Simulation summary

Compound; Symmetry; System; Method; Remark; DOS near EF (about ±0.4 eV) [states/eV per atom]
TaMoSe4; P-6m2; As substituting for Se (next to 3 Mo), 1 in 16; DFT (PBE); doubtful; 0.486
TaW2HfSe8; No. 187; substitutional P impurity at the Se site (site 2 of 4), 12.5% P substitution; LAK; -; 0.349